First-principles data

Task: estimate the LDA result for CsCl-type CsBr (at 2 GPa) (remark: doubtful).
Answer: harmonic average of the effective mass of holes over crystal directions 0.931 m_0

Q: What does r2SCAN give for LuCsS2O8 in C2/m (+1.5% biaxial strain in the (100) plane, other dimensions held) (remark: doubtful)?
A: The harmonic average of the effective mass of holes over crystal directions is 4.118 m_0.

Task: estimate the vdW-DF-cx result for Al3ScO6 in Cm (+2.4% biaxial strain in the (100) plane).
Answer: harmonic average of the effective mass of holes over crystal directions 3.693 m_0

Task: estimate the GLLB-SC result for zinc-blende GaP (+2% biaxial strain in the (110) plane, other dimensions held).
Answer: harmonic average of the effective mass of holes over crystal directions 0.229 m_0
Measurements on unstrained GaP (cubic, F-43m) find a hole mass of 0.6 m_e.

Q: What does PBE give for Pb7S6Se in C2/m (remark: doubtful)?
A: The harmonic average of the effective mass of holes over crystal directions is 0.146 m_0.

Task: estimate the PBE result for GaAlN2 in P3m1 (-1.5% biaxial strain in the (0001) plane).
Answer: harmonic average of the effective mass of holes over crystal directions 0.689 m_0, strain energy per atom 7.062 meV per atom and average in-plane normal stress (+ tensile, − compressive) -6.766 GPa

Q: What does PBE give for ordered K0.5Na0.5Cl in P-3m1 (+1.5% biaxial strain in the (0001) plane)?
A: The harmonic average of the effective mass of holes over crystal directions is 1.614 m_0, the strain energy per atom is 1.130 meV per atom and the average in-plane normal stress (+ tensile, − compressive) is 0.583 GPa.

Task: estimate the r2SCAN result for CsCl-type TlI in Pm-3m.
Answer: harmonic average of the effective mass of holes over crystal directions 0.597 m_0, polycrystalline shear modulus in the Voigt-Reuss-Hill approximation 8.63 GPa, Young's modulus (Voigt–Reuss–Hill average) 22.64 GPa, C11 36.94 GPa and C12 11.65 GPa

Task: estimate the PBEsol result for Li2SiO3 in Cmc21.
Answer: harmonic average of the effective mass of holes over crystal directions 2.357 m_0

Task: estimate the PBE+D4 result for ordered In0.5Ga0.5Se0.5Te0.5 in R3m (remark: doubtful: the gap is so narrow that the bands may be inverted).
Answer: harmonic average of the effective mass of holes over crystal directions 0.086 m_0

Task: estimate the LAK result for ordered SnSe1.25S0.75 in Cm (+2% biaxial strain in the (010) plane) (remark: doubtful).
Answer: harmonic average of the effective mass of holes over crystal directions 0.690 m_0

Task: estimate the PBEsol result for NbBiCa2O6 in I4/m.
Answer: harmonic average of the effective mass of holes over crystal directions 0.439 m_0

Q: What does PBEsol+D3 give for KO3Br in R3m (-3% biaxial strain in the (0001) plane, other dimensions held) (remark: doubtful: it relaxed to a cell whose proportions differ from the given one's by over 8%)?
A: The harmonic average of the effective mass of holes over crystal directions is 0.717 m_0, the strain energy per atom is 7.770 meV per atom and the average in-plane normal stress (+ tensile, − compressive) is -2.919 GPa.

Q: What does PBEsol give for ordered Sn0.5Ge0.25Si0.25N in Cm?
A: The harmonic average of the effective mass of holes over crystal directions is 0.616 m_0.

Q: What does LDA+U give for Mg2Pt3O8 in P63mc?
A: The harmonic average of the effective mass of holes over crystal directions is 4.059 m_0.

Task: estimate the RPBE result for InB2Sb2As in Imm2.
Answer: harmonic average of the effective mass of holes over crystal directions 0.124 m_0

Task: estimate the PBE result for InZnScO4 in R3m (+3% shear strain between [0001] and [1-100]).
Answer: harmonic average of the effective mass of holes over crystal directions 1.302 m_0, strain energy per atom 1.864 meV per atom and stress in shear 1.509 GPa

Task: estimate the PBEsol result for GaIn6P7 in R3m (-1.6% biaxial strain in the (0001) plane).
Answer: harmonic average of the effective mass of holes over crystal directions 0.139 m_0, strain energy per atom 5.720 meV per atom and average in-plane normal stress (+ tensile, − compressive) -2.373 GPa

Task: estimate the SCAN result for ZrSiO4 in Cmmm (at 6 GPa).
Answer: harmonic average of the effective mass of holes over crystal directions 1.682 m_0

Q: What does PBE give for Ga5InP6 in Cm?
A: The harmonic average of the effective mass of holes over crystal directions is 0.204 m_0.

Task: estimate the PBE result for Ba4PbSn5O15 in P4/mmm (-1% biaxial strain in the (001) plane).
Answer: harmonic average of the effective mass of holes over crystal directions 1.534 m_0, strain energy per atom 2.845 meV per atom and average in-plane normal stress (+ tensile, − compressive) -2.944 GPa

Q: What does r2SCAN give for NaLiSe2 in P63/mmc (remark: doubtful)?
A: The harmonic average of the effective mass of holes over crystal directions is 0.773 m_0.

Task: estimate the PBEsol result for InAgRbCsCl6 in F-43m (remark: doubtful).
Answer: harmonic average of the effective mass of holes over crystal directions 0.609 m_0

Task: estimate the PBEsol result for beta-Mg3As2 in P-3m1.
Answer: harmonic average of the effective mass of holes over crystal directions 0.167 m_0